DFT results

Within MS1, a (0001) film of Co (about 10 Å thick, with Fe for the outermost Co) is found to have a work function of 5.1 eV. Within DFT-LDA, ordered GeS₀.₅Se₀.₅ (Pmc2₁, #26) is found to have a m_e* of 0.17 m_e. Within GGA-PBEsol, KAgSe (P4/nmm, #129) is found to have a bulk elastic modulus of 31 GPa. The (112̄0) face of ordered Hf₂In₀.₅Ga₀.₅N (P6̄m2, #187) (6.4 Å slab) was studied in PET-MAD-S 1.6 (machine-learned potential), where its surface energy per unit area equals 2.0 J/m^2. The (001) surface of CdGeO3 (C2/c) (5.3 Å film) was studied in HSE, where its surface energy per unit area equals 0.8 J/m^2. Within r²SCAN, TaMoAs₂ (P3̄m1, #164) is found to have a unit-cell edge length a of 3.360 Å and a length of lattice vector c of 6.841 Å. The (110) face of CrMnCoSi (F4̄3m, #216) (5.9 Å slab) was studied in GGA-PBEsol (remark: doubtful), where its work function equals 4.8 eV. Within GGA-PBEsol, a (112̄0) slab of IrRhNi₂Al₄ (≈8-Å-thick layer, film plane {110} in the underlying cubic frame, outermost Al exchanged for Ag) is found to have a work function of 4.9 eV. Within SG4, SrSn₅Te₆ (C2/m, #12) (remark: doubtful: it includes the strain energy of another functional's geometry) is found to have an enthalpy of formation of -0.5 eV per atom. The (101) face of Mg₈Bi (I4/mmm, #139) (12.1 Å slab) was studied in MS-PBEl, where its density of states within about 0.2 eV of the Fermi energy equals 0.482 states/eV per atom. Within HSE, Na2CuN (P4/mmm) (remark: doubtful) is found to have a theoretical band-gap energy of 0.3 eV. Ta₃WC₂N₂ (Pmm2, #25) was studied in r²SCAN, where its density of states within about 0.4 eV of the Fermi energy equals 0.375 states/eV per atom. In experiments on SnS (orthorhombic, Pnma), the smallest direct gap is 1.3 eV (approximate). SnS (I4/m) was studied in HISS, where its theoretical minimum direct band gap equals 2.352 eV. Within HISS, Ru substituting for Co in BaLa2Co (R3m) (1 in 7) is found to have a density of states within about 0.4 eV of the Fermi energy of 0.826 states/eV per atom. The Ru_Fe defect (site 1 of 3) in Fe₄OF₇ (Imm2, #44) (substituted fraction x = 1/12) was studied in TM (remark: doubtful: it includes the strain energy of another functional's geometry), where its ΔE_sub equals 2.8 eV. A neutral Ru vacancy in MgVRuCo (F-43m) (32-atom cell, from the pure elements) was studied in GGA-PBEsol, where its defect formation energy equals 1.6 eV. Within r²SCAN, the (110) face of Nb₅Mo₄Ru (P4/mmm, #123) (4.5 Å slab) is found to have a work function of 4.4 eV. Within GGA-PBEsol, Ti substituting for Ca in scheelite-type CaMoO4 (I41/a) (1 in 4) (remark: doubtful: it relaxed to a cell whose proportions differ from the given one's by over 8%) is found to have a net magnetic moment of the simulation cell (spin only) of 1.764 μ_B and a maximum local spin moment of 0.772 μ_B. The Se_N defect in TaMoN (P4/nmm, #129) (substituted fraction x = 1/8) was studied in DFT-LDA, where its density of states within about 0.4 eV of the Fermi energy equals 0.294 states/eV per atom. Within GGA-PBEsol, the (010) face of Zr₂CoSi₂ (C2/m, #12) (7.7 Å slab) is found to have a work function of 4.2 eV. A neutral O vacancy (site 3 of 4) in Be2La2O5 (C2/c) (36-atom cell) was studied in sX-LDA, where its theoretical width of the largest electronic gap close to E_F equals 3.204 eV and its theoretical energy of the lowest unoccupied state relative to the highest occupied state equals 2.141 eV. A neutral Si vacancy (next to 5 Nb, 3 Si and 2 Ta) in Ta2Nb4Si5 (C2/c) (44-atom cell) was studied in r²SCAN, where its density of states within about 0.4 eV of the Fermi energy equals 0.462 states/eV per atom. Within MACE-MPA-0 (machine-learned potential), the Na_Ca defect in Ca₃AlO (Pm3̄m, #221) (substituted fraction x = 1/24) is found to have a ΔE_sub of 1.0 eV. Within DFT-LDA, a sheet of SbSe2 (C2/m) (4 layers) is found to have a CBM depth below vacuum of 4.2 eV.